Calculations on the Hf-Pd-Pt-Sn compound Hf2PdPtSn2 (Pm) with DFT (r2SCAN) yield a formation energy from the elements of -0.9 eV atom⁻¹.